Computed values

LAK predicts that Nb₂Cd₃Sb₂P₂ (Cmm2) (remark: doubtful: it includes the strain energy of another functional's geometry) has an enthalpy of mixing ΔH_mix from the P4̄3m end members Nb₂Cd₃P₄ and Nb₂Cd₃Sb₄ of -13.62 meV/atom. LAK gives Nb2Cd3Sb3P (R3m) (remark: doubtful: it includes the strain energy of another functional's geometry) an enthalpy of mixing ΔH_mix from the P4̄3m end members Nb₂Cd₃P₄ and Nb₂Cd₃Sb₄ of -11.80 meV/atom.